First-principles data

When Cl substitutionals on Si sites at the (131) TB in C54 TiSi<sub>2</sub> (solute loading 1.37 atoms nm⁻², a the shortest axis, c the longest) is calculated with r2SCAN meta-GGA (remark: not checked against measurements), the ΔE<sub>seg</sub>, most stable site, referenced to the like site in bulk TiSi<sub>2</sub> (negative for binding) is -0.36 eV.